Simulation summary

formula  space group  system  functional  remark  result
anatase TiO2  I41/amd  N on O's site, net spin 0 μB at charge +7 and 1 μB at charge +6  DD-r2SCAN  it has rearranged away from the named sites; the same atoms are lower as another defect; one charge is never the lowest (negative U); an unsure charge correction  E(7+/6+) - E<sub>VBM</sub> 1.95 eV; E<sub>CBM</sub> - E(7+/6+) 2.02 eV
Si2CN4  Aea2  Bi on Si's site  DD-RSH-CAM  spin-orbit coupling matters here, and is left out; the carriers may be the host's own; a charge may not be stable; this method missed its lab check  E(+/0) - E<sub>VBM</sub> 1.72 eV; E<sub>CBM</sub> - E(+/0) 5.74 eV; E(-/2-) - E<sub>VBM</sub> 6.11 eV; E<sub>CBM</sub> - E(-/2-) 1.35 eV; E(2-/3-) - E<sub>VBM</sub> 6.77 eV; E<sub>CBM</sub> - E(2-/3-) 0.69 eV
monoclinic HfO2  P21/c  Si on Hf's site next to Ti on Hf's site, in its lowest form at each charge  r²SCAN  its two charges lie on unlike sites or axes; not checked against measurements  E(0/-) - E<sub>VBM</sub> 3.26 eV; pressure coefficient of the (0/-1) charge transition level with respect to the valence band edge 24 meV/GPa; pressure derivative of the (0/-1) level depth below the conduction-band minimum -19 meV/GPa
wurtzite GaN  P63mc  In on Ga's site next to a vacancy of Ga, net spin 2 μB at charge +1 and 3 μB at charge 0  r²SCAN  the same atoms are lower as another defect; may be a broken-symmetry spin state; the spin is unsure; this method missed its lab check  E(+/0) - E<sub>VBM</sub> 0.02 eV; E<sub>CBM</sub> - E(+/0) 2.34 eV
amorphous TiSi<sub>2</sub>O<sub>6</sub> with one added Co atom  -  energetically preferred site of each cell, arithmetic mean over cells  HSE06 on r2SCAN geometries  not checked against measurements; a learned potential made the glass; charge or spin leaves the guest in some cells; an electronic state is unsure; this method may prefer other sites  E(0/-) - E<sub>VBM</sub> 4.59 eV
beta-Si3N4  P63/m  interstitial O next to interstitial O, net spin 0 μB at charge -2 and 1 μB at charge -3, in a metastable form at charge -2  HISS  one charge is never the lowest (negative U); the pair isn't bound at some charges; this method missed its lab check  E(2-/3-) - E<sub>VBM</sub> 3.97 eV; E<sub>CBM</sub> - E(2-/3-) 2.66 eV
silicon-I  -  complex formed by a Ni interstitial defect and Al on a lattice site, overall spin moment 1 μB when the defect charge is 0, 0 μB when it is -1  r²SCAN  this method missed its lab check  E(0/-) - E<sub>VBM</sub> 0.40 eV; E<sub>CBM</sub> - E(0/-) 0.38 eV
vacancy of Pt beside a vacancy of Se in free-standing monolayer 1T-PtSe2  -  -  rev-vdW-DF2  an unsure charge correction; such values missed their lab check  E(2+/+) - E<sub>VBM</sub> -0.66 eV
amorphous La<sub>2</sub>O<sub>3</sub> with one added Au atom  -  energetically preferred site of each cell, arithmetic mean over cells  r2SCAN+rVV10 on r2SCAN geometries  not checked against measurements; a learned potential made the glass  E(+/-) - E<sub>VBM</sub> 1.96 eV
corundum (aluminium oxide)  -  complex formed by the O vacancy and Ge at the Al position, overall spin moment 1 μB when the defect charge is +2, 0 μB when it is +1  DD-r2SCAN  one charge is never the lowest (negative U)  E(2+/+) - E<sub>VBM</sub> 3.44 eV; E<sub>CBM</sub> - E(2+/+) 6.71 eV
tetragonal MgZnSe<sub>2</sub>  P-4m2  Si interstitial defect, atomically ordered alloy  DD-RSH-CAM  a lower state may be missing; this method missed its lab check  E(0/2-) - E<sub>VBM</sub> 3.38 eV; E<sub>CBM</sub> - E(0/2-) 0.37 eV
HZO  P2<sub>1</sub>  Fe interstitial defect, atomically ordered alloy  HSE06  a lower state may be missing; less sure for a partly filled d or f shell; the host's gap may be too narrow; this method missed its lab check  E(-/2-) - E<sub>VBM</sub> 5.28 eV; E<sub>CBM</sub> - E(-/2-) 0.45 eV